A neutral vacancy on the strontium sublattice in Sr₂Rh₄NiSb₃ (No. 115) (calculated in a cell of 30 atoms) was studied in GGA-PBEsol (remark: doubtful), where its net spin moment of the cell equals 1.767 μB.
A neutral vacancy on the sodium sublattice (next to 3 S and 3 Se) in Na₂Nb₂Se₃S (No. 156) (calculated in a cell of 32 atoms) was studied in GGA-PBEsol (remark: doubtful), where its net spin moment of the cell equals 0.429 μB and its largest spin moment on one atom equals 0.057 μB.